Computed values

Formula & Space group & Case & Functional & Remark & Result \\
\hline
cubic magnesium monoxide & #225 & oxygen-site phosphorus, in the growth that favours it most, with chemical potentials relative to the elements of -0.18 eV for P and -4.7 eV for O & r²SCAN with HSE06 band edges & an unsure finite-size correction; not checked against measurements & formation energy with Fermi level at valence band top (charge +7) -2.91 eV \\
cristobalite-like germanium(IV) selenide & #122 & germanium-site palladium, with the pure elements as reservoirs & HSE & a hybrid suits this metal reservoir poorly; not checked against measurements & formation energy with Fermi level at valence band top (charge -3) 6.83 eV \\
orthorhombic silicon carbodiimide nitride & #41 & interstitial manganese, with chemical potentials relative to the elements of -1.38 eV for Mn & r²SCAN with HSE06 band edges & a lower state may be missing; the host itself is unstable; the chemical potentials are unsure; not checked against measurements & formation energy with Fermi level at valence band top (charge +1) 0.30 eV; formation energy with Fermi level at valence band top (charge 0) 3.48 eV; formation energy with Fermi level at valence band top (charge -1) 7.27 eV; formation energy with Fermi level at valence band top (charge -2) 11.40 eV; formation energy with Fermi level in mid gap 3.19 eV \\
rhombohedral diantimony tritelluride & - & interstitial nickel, in the growth that favours it most, with chemical potentials relative to the elements of -0.5 eV for Ni & r²SCAN+rVV10 with HSE06 band edges & an unsure finite-size correction; a lower state may be missing; not checked against measurements & formation energy with Fermi level at valence band top (charge +1) 1.39 eV; formation energy with Fermi level at valence band top (charge 0) 1.25 eV; formation energy with Fermi level in mid gap 1.25 eV \\
tetragonal hafnium(IV) oxide & - & interstitial carbon, with the pure elements as reservoirs & HSE & a lower state may be missing; not checked against measurements & formation energy with Fermi level at valence band top (charge -2) 13.42 eV \\
1T-hafnium(IV) sulfide & - & sulfur-site bismuth, with the pure elements as reservoirs & HSE & not converged with the cell's size; an unsure finite-size correction; not checked against measurements & formation energy with Fermi level at valence band top (charge +5) 0.04 eV \\
zinc-blende cadmium monosulfide & #216 & sulfur-site bromine, in the growth that favours it most, with chemical potentials relative to the elements of -1.6 eV for Br and -1.61 eV for S & r²SCAN with HSE06 band edges & not checked against measurements & formation energy with Fermi level at valence band top (charge +1) -1.50 eV; formation energy with Fermi level in mid gap -0.44 eV \\
rhombohedral yttrium oxide fluoride & - & yttrium-site rhenium, with the pure elements as reservoirs & HSE & a hybrid suits this metal reservoir poorly; not checked against measurements & formation energy with Fermi level at valence band top (charge 0) 9.84 eV; formation energy with Fermi level at valence band top (charge -1) 13.89 eV; formation energy with Fermi level at valence band top (charge -2) 19.39 eV; formation energy with Fermi level at valence band top (charge -3) 25.29 eV; formation energy with Fermi level at valence band top (charge -4) 31.70 eV \\
rhombohedral barium metatitanate & #160 & barium-site nickel, with the pure elements as reservoirs & HSE & a hybrid suits this metal reservoir poorly; not checked against measurements & formation energy with Fermi level at valence band top (charge -2) 12.49 eV \\
cubic lanthanum sesquioxide & #206 & lanthanum-site hafnium, on the 8a site with 6 O neighbours at a mean 2.45 Å, in the growth that favours it most, with chemical potentials relative to the elements of -0.01 eV for Hf and -0.21 eV for La & r²SCAN with HSE06 band edges & a lower state may be missing; not converged with the cell's size; not checked against measurements & formation energy with Fermi level at valence band top (charge -1) 6.63 eV \\
Ga3AlP4 & P-43m & Nb on Al's site, an ordered alloy, in the growth that favours it most, with chemical potentials relative to the elements of -1.22 eV for Nb and -0.5 eV for Al & r²SCAN with HSE06 band edges & not checked against measurements & formation energy with Fermi level at valence band top (charge +2) 1.76 eV; formation energy with Fermi level at valence band top (charge +1) 2.00 eV; formation energy with Fermi level at valence band top (charge 0) 2.72 eV; formation energy with Fermi level at valence band top (charge -1) 4.93 eV; formation energy with Fermi level in mid gap 2.72 eV \\
tetragonal PbTiO3 & P4mm & Cd on Ti's site, in the growth that favours it most, with chemical potentials relative to the elements of -1.42 eV for Cd and -8.05 eV for Ti & r²SCAN with HSE06 band edges & not checked against measurements & formation energy with Fermi level at valence band top (charge 0) 2.33 eV; formation energy with Fermi level at valence band top (charge -2) 2.94 eV; formation energy with Fermi level in mid gap -0.12 eV \\